Computed values

With DFT-HSE06, we obtain for Ta₂V₂W₃ (R3̄m, no. 166) an atomic volume of 15.6 Å3/atom. Calculations on HfCuIn (P6₃mc, no. 186) with DFT (LDA) yield an atomic volume of 17.5 Å3/atom. Calculations on L21 Fe₂MnGa (Fm3̄m, no. 225) with HSE12s (remark: not the ground state) yield a computed bandgap energy of 0.00 eV. With DFT-r2SCAN, we obtain for AgAuCuTaTe₄ (P222, no. 16) (remark: without LO-TO splitting) a top zone-centre optical mode of 207 cm-1. Calculations on BaCaNi2Si2 (P4mm) with DFT-PBEsol yield a stiffness matrix element C33 of 21.23 GPa, a stiffness matrix element C44 of 20.86 GPa, a direction-averaged ωp of 3.980 eV, a basal-plane Drude plasma energy ħω_p of 4.445 eV, a Drude ħω_p (c-axis component) of 2.830 eV and a directionally averaged resistivity–mean free path product of 14.70 10⁻¹⁶ Ω m². With DFT-r2SCAN, we obtain for Ba₂CuPtGe₆ (Amm2, no. 38) a mean density of states in a window of roughly ±0.2 eV centred on EF of 0.316 states/eV per atom. Calculations on CaO₃ (Aea2, no. 41) ((001) in-plane biaxial strain of +1%) with DFT (LDA) yield an atomic volume of 11.5 Å3/atom. Calculations on Ge₅Si (I4̄m2, no. 119) with Tersoff (force field) yield an atomic volume of 22.2 Å3/atom. Calculations on YHfIr₂ (P4/mmm, no. 123) with DFT-HSE06 yield a mean density of states in a window of roughly ±0.4 eV centred on EF of 0.431 states/eV per atom. Calculations on TaS₂ (R3̄m, no. 166) (-2.4% uniaxial deformation along [11̄00]) with optPBE-vdW yield a lowest ω_opt(Γ) (< 0 if imaginary) of 209.2 cm-1. Calculations on AgBO₂ (C2/m, no. 12) with evGW0@r2SCAN yield a computed bandgap energy of 4.01 eV. With DFT-PBEsol, we obtain for MgHg₃ZnTe₅ (R3m, no. 160) (-2.4% uniaxial deformation along [112̄0]) a total energy per atom referenced to zero strain of 2.411 meV/atom and a uniaxial tensile stress (negative in compression) of -0.979 GPa.